Compound & Space group & Method & Average electron effective mass (G0W0) [mₑ] \\
\hline
BaSrHfZrO$_{6}$ & F$\bar{4}$3m & G0W0 from r²SCAN, with spin-orbit coupling where it matters, averaged at 300 K, over all directions & 0.543 \\
Cd$_{5}$Te$_{4}$Se & P3m1 & G0W0 from r²SCAN, with spin-orbit coupling where it matters, averaged at 300 K, over all directions & 0.163 \\
chalcopyrite zinc silicon arsenide & - & G0W0 from r²SCAN, with spin-orbit coupling where it matters, averaged at 300 K, over all directions & 0.357 \\
kesterite Ag$_{2}$ZnSnTe$_{4}$ & - & G0W0 from r²SCAN, with spin-orbit coupling where it matters, averaged at 300 K, over all directions & 0.0907 \\
Sr4Nb2O9 & P63/m & G0W0 from r²SCAN, with spin-orbit coupling where it matters, averaged at 300 K, over all directions & 2.32 \\
Ag$_{2}$CdSiS$_{4}$ & Pna2$_{1}$ & G0W0 from r²SCAN, with spin-orbit coupling where it matters, averaged at 300 K, over all directions & 0.223 \\
Au$_{2}$SnO$_{3}$ & P2$_{1}$2$_{1}$2$_{1}$ & G0W0 from r²SCAN, with spin-orbit coupling where it matters, averaged at 300 K, over all directions & 0.703 \\
Sc$_{2}$Ti$_{2}$O$_{7}$ & Fd$\bar{3}$m & G0W0 from r²SCAN, with spin-orbit coupling where it matters, averaged at 300 K, over all directions & 1.341 \\